Simulation summary

rVV10 gives a 2D slab of HfNb$_{2}$Te$_{6}$ (space group C2/m, #12) (2L) a work function of 5.0 eV.